First-principles data

crystal, symmetry, system, theory, remark, result
"Si(110), with one H on each top Si atom", -, "etch step (*Si)Si(OH)3 + H2O(g) → *SiH + Si(OH)4(g) (H2O breaking the last Si-Si back bond; once the site has reacted with 2 H2O), 1.25 nm² cell", HSE06-D3(BJ)//r²SCAN+rVV10, "its k-points omit Γ, so the gap may be too wide", "calculated E_gap (thin slab, incl. surface states, before reaction) 2.50 eV; highest occupied level of the slab relative to the vacuum level before reaction -5.47 eV; E_LUMO (slab, before reaction, vs. vacuum) -2.96 eV; calculated Eg of the thin slab at the TS, surface states included 2.49 eV"
bare α-Al2O3(0001), -, "reaction SiH2(NHtBu)2 → SiH2(NHtBu)* + NHtBu* (dissociative adsorption), 1.37 nm² cell", r²SCAN+rVV10, this method missed its lab check on barriers; other bonds change too, activation barrier for the reverse reaction 1.02 eV
amorphous oxide with a metal composition of In:Ga:Zn = 1:2:1, -, "Ga atom (bonded to 4 O at 1.84 to 1.91 Å) (the higher in coupling of 2 such), no defects, quench #6", LAK on r²SCAN geometries, such values missed their lab check; a learned potential made the glass, quadrupole interaction constant C_Q of the ⁷¹Ga nucleus 33.1 MHz
m-ZrO2, -, "titanium–oxygen defect pair (Ti_Zr–O_i), charge +1, C1 symmetry, atom: the defect's O, with 1 O and 3 Zr as neighbours", r²SCAN, -, largest eigenvalue of the on-site force-constant matrix (all other atoms held fixed) 28.7 eV/Å²; intermediate principal value of the onsite force-constant tensor Φii (all other atoms clamped) 13.6 eV/Å²; smallest eigenvalue of the on-site force-constant matrix with all other atoms held fixed 4.73 eV/Å²
the Σ9 (221)[1-10] symmetric tilt grain boundary in fcc Cu, -, "pulled along its normal at 0 K with the lateral lattice held, 80-site bicrystal 5.1 Å across at its narrowest with boundaries 12 Å apart, 450 eV cutoff", r²SCAN, not checked against measurements; usually a few % past an instability, ideal tensile strength σ_max (peak normal stress) 15.4 GPa
quartz (SiO2), #154, "carbon–lithium defect pair (C_O–Li_i), total magnetic moment 2 μB for q = +1 and 1 μB for q = 0, metastable configuration at q = 0", r²SCAN, the pair isn't bound at some charges; such energies were too low in their lab check, "classical (Franck-Condon) emission energy for radiative electron capture at charge +1 2.71 eV; E_opt (vertical), electron photoionization to the conduction band from charge 0 5.29 eV; vertical emission energy for radiative capture of a hole by the defect in charge state 0 1.32 eV; vertical valence-band-to-defect transition energy, initial charge +1 3.90 eV"
wurtzite GaN, -, "substitutional gold impurity at the gallium site (AuGa), charge 0, spin 1, about Cs symmetry, nucleus: Ga with 4 N at 1.94 to 1.95 Å, 3.24 Å from the atom with the most spin, mean of 2 alike", PBEsol on HSE06 geometries, the ground state is unsure, ⁶⁹Ga quadrupole coupling constant 6.65 MHz; Voronoi atomic spin population ρ 0.002 electrons
cubic In2O3, -, "germanium–zinc defect pair (GeIn–ZnIn), charge +1, spin 1/2, on the In site with 6 O at a mean 2.18 Å and the In site with 6 O at a mean 2.19 Å, about C1 symmetry, nucleus: Ge with 6 O at 1.89 to 1.98 Å, part of the defect, 5.23 Å from the atom with the most spin", r²SCAN on HSE06 geometries, "a lower, rearranged state exists; the sign means little, as η is near 1", e²qQ/h of ⁷³Ge -12.1 MHz